According to DFT-LDA, neutral V_Hg (site 3 of 3) in triclinic CdHg₅S₆ (space group P1) (24-site supercell) has a total spin magnetic moment of the cell of 0.001 μB and a maximum local spin moment of 0.000 μB.
According to LC-ωPBE, orthorhombic Mg₂Pb₄S₅Se (space group Pmm2) has a calculated largest Eg near the Fermi energy of 5.171 eV and a calculated highest occupied to lowest unoccupied eigenvalue gap of 5.171 eV.
According to HSE, cubic BMn₂Rh₆ (space group Fm3̄m) (remark: doubtful: it includes the strain energy of another functional's geometry) has a ΔEf of -0.43 eV atom⁻¹.
According to rMS-RPBEl, the (112̄0) surface plane of trigonal Al₃Pt₂ (space group P3̄m1) (t_film = 8.4 Å) (remark: doubtful: it includes the strain energy of another functional's geometry) has a γ_surf of 1.55 J/m^2.
At the GGA-PBEsol level, the (100) surface of LaRh2P2 (space group I4/mmm) (4.1 Å film) shows a DOS within ~0.2 eV of EF of 0.991 states/eV per atom.
At the r²SCAN level, the (112̄0) surface plane of hexagonal N₄Nb₃Zr (space group P6̄m2) (t_film = 4.5 Å) shows an electron work function of 3.87 eV.
At the PET-MAD-S 1.6 (machine-learned potential) level, the (0001) surface plane of hexagonal Ca₃InN₃ (space group P6₃/m) (t_film = 5.0 Å) shows a γ_surf of 0.62 J/m^2.
According to r²SCAN, the (0001) surface plane of rhombohedral BPd₆Y₂ (space group R3̄m) (t_film = 13.9 Å) has a DOS within ~0.2 eV of EF of 0.458 states/eV per atom.
At the r²SCAN level, the (110) surface of AgAuSn (space group F-43m) (6.8 Å film) shows a γ_surf of 0.76 J/m^2.
According to LAK, Zn4Hf3SnO12 (space group P-1) (remark: doubtful: it includes the strain energy of another functional's geometry) has a mixing enthalpy with respect to Pnma ZnHfO₃ and Pnma ZnSnO₃ of -0.178 meV atom⁻¹.
At the HSE level, neutral Oᵢ in cubic Ca₄Cu (space group Pm3̄m) (in the copper-rich limit, using a cell of 40 atoms) (remark: doubtful: it includes the strain energy of another functional's geometry) shows a ΔEf of -5.18 eV.
According to rev-vdW-DF2, monoclinic AlGa₃In₄P₈ (space group Pm) has a calculated largest Eg near the Fermi energy of 0.853 eV and a calculated highest occupied to lowest unoccupied eigenvalue gap of 0.853 eV.
At the MS-PBEl level, a sheet of HfSeTe (space group P21/m) (2 layers) shows a DOS within ~0.2 eV of EF of 0.104 states/eV per atom.
According to r²SCAN+SOC, Si_C in hexagonal CCr₂N₃W₂ (space group P6̄m2) (1 of 4 replaced) has a DOS within ~0.4 eV of EF of 0.532 states/eV per atom.
At the r²SCAN level, W_Au in β-AuTi₃ (space group Pm3̄n) (1 of 8 replaced) shows a DOS within ~0.4 eV of EF of 1.134 states/eV per atom.
According to DFT-LDA, As_S in braggite PdPt₃S₄ (1 of 16 replaced) (remark: doubtful: it includes the strain energy of another functional's geometry) has an energy of substitution of 1.49 eV.